{"compound": "thermal ALD cycle RuCp(CO)2Et/purge/NH3/purge for Ru growth on Ru(0001)", "system": "doses: 10 Pa for 2 s then 100 Pa for 10 s, with 5 s purges", "method": "a mean-field microkinetic model on optB88-vdW//rev-vdW-DF2 (worse than guessing on published processes)", "remark": "this model missed its lab check; the model has no sink for the precursor's carbon, so any that stays limits growth; self-limited growth, with solid C favoured; the cycles swing, perhaps falsely, and their mean is taken", "net Ru deposition per ALD cycle at 400 °C [atoms/nm²]": 0.46}